{"compound": "amorphous Al2O3 between Mo(110) electrodes with 6.2 more O per nm²", "system": "Al atom (bonded to 4 O at 1.78 to 1.90 Å and 1 Mo at 3.14 Å; 2.2 Å from the defect's centre; 2.4 Å into the amorphous Al2O3 from the electrode's outer plane) at an O vacancy (1.2 Å outside the electrode's outer plane) in a stack", "method": "DFT (r2SCAN)", "remark": "one small model of the interface; the stack has a lower, rebuilt form", "net atomic charge of Al from Bader analysis of the ground state [e]": 2.41, "change in the atom's electron count on creating its core hole, for bands within about 1 eV of the Fermi level": 0.07}